## tetragonal NiPt2Co [I-4m2]
DFT (PBE) results
remark: doubtful: it includes the strain energy of another functional's geometry
formation energy per atom: -0.05 eV per atom

## cubic TiHfSrBaO6 [F-43m]
RPBE results
formation energy per atom: -3.01 eV per atom

## cubic GaAuSi [F-43m]
DFT (PBE) results
formation energy per atom: 0.06 eV per atom

## beta-SbO2 [C2/c]
SevenNet-0 (machine-learned potential) results
formation energy per atom: -1.41 eV per atom
measured: Sb2O4 (orthorhombic, Pna21): formation enthalpy -214 kcal/mol (298 K)

## trigonal ordered In0.5Ga0.5Sb [P3m1]
PET-MAD-S 1.6 (machine-learned potential) results
formation energy per atom: -0.20 eV per atom

## tetragonal W2LaLiSe8 [I-4]
DFT (PBEsol) results
formation energy per atom: -0.52 eV per atom

## monoclinic VHf2C3 [P2/m]
DFT (PBE) results
formation energy per atom: -0.72 eV per atom

## CsCl-type RuSi
SCAN results
formation energy per atom: -0.73 eV per atom
measured: RuSi (phase not stated): formation enthalpy -67 kJ/mol (298 K)

## tetragonal YSiGeNbO8 [I-4m2]
SevenNet-l3i5 (machine-learned potential) results
formation energy per atom: -2.56 eV per atom

## monoclinic ordered Zr0.5Ti0.5S2 [P21]
SevenNet-0 (machine-learned potential) results
formation energy per atom: -1.27 eV per atom

## rhombohedral MgSiN2 [R3m]
DFT (PBE) results
remark: doubtful: it includes the strain energy of another functional's geometry
formation energy per atom: -0.82 eV per atom

## orthorhombic ordered Mg0.5Zn0.5O [Pmn21]
DFT (PBE) results
formation energy per atom: -2.04 eV per atom

## In2S3 [Cc]
DFT (PBEsol) results
formation energy per atom: -0.56 eV per atom
measured: In2S3 (I41/amd): formation enthalpy -355.8 kJ/mol, or -0.7375 eV/atom (298 K)

## cubic HgTe [F-43m]
r²SCAN+D4 results
remark: doubtful: it includes the strain energy of another functional's geometry
formation energy per atom: -0.17 eV per atom
measured: formation enthalpy -7.6 kcal/mol (298 K)

## Cd2HgZnTe4 [Cm]
DFT-LDA results
remark: doubtful: it includes the strain energy of another functional's geometry
formation energy per atom: -0.15 eV per atom

## tetragonal BiLiK2Cl6 [P4/mmm]
PBEsol+D3(BJ) results
formation energy per atom: -1.72 eV per atom

## monoclinic Pb4SSe2Te [Pm]
SCAN results
remark: doubtful: it includes the strain energy of another functional's geometry
formation energy per atom: -0.51 eV per atom

## orthorhombic MoNbSi4 [Cmmm]
DFT (PBEsol) results
formation energy per atom: -0.57 eV per atom

## cubic GeO2 [Pa-3]
DFT (PBE) results
formation energy per atom: -1.39 eV per atom
measured: GeO2 (quartz type, P3121): formation enthalpy -1.904 eV/atom

## Ca6AgIn [P-6m2]
MACE-MPA-0 (machine-learned potential) results
formation energy per atom: -0.15 eV per atom

## trigonal Ge2Ga2Se5 [P-3m1]
SCAN results
remark: doubtful: it includes the strain energy of another functional's geometry
formation energy per atom: -0.32 eV per atom

## rhombohedral InSbSTe2 [R3m]
DFT-LDA results
formation energy per atom: -0.25 eV per atom

## tetragonal ordered Ta1.5Nb0.5O5 [P4mm]
DFT (PBEsol) results
formation energy per atom: -2.72 eV per atom

## InB5As2Sb4 [P3m1]
WC results
remark: doubtful: it includes the strain energy of another functional's geometry
formation energy per atom: 0.31 eV per atom

## Li2ZnO4 [I41/amd]
DFT (PBEsol) results
formation energy per atom: -0.58 eV per atom

## hexagonal AlCu2Ag [P-6m2]
PET-OMat-S (machine-learned potential) results
formation energy per atom: -0.03 eV per atom

## hexagonal Ru3LaSi2 [P6/mmm]
rVV10 results
remark: doubtful: it includes the strain energy of another functional's geometry
formation energy per atom: -0.53 eV per atom

## TaSi4C3Ge2 [P3m1]
rVV10 results
formation energy per atom: 0.13 eV per atom

## Mn6IrPd [P-6m2]
DFT (PBE) results
formation energy per atom: -0.07 eV per atom

## rhombohedral ordered SnS0.5Se0.5 [R-3m]
optB88-vdW results
formation energy per atom: -0.52 eV per atom

## trigonal Ga2Co2Sc3P4 [P-3m1]
DFT (PBE) results
formation energy per atom: -0.82 eV per atom

## TiGeO4 [Cmmm]
DFT (PBE) results
formation energy per atom: -2.30 eV per atom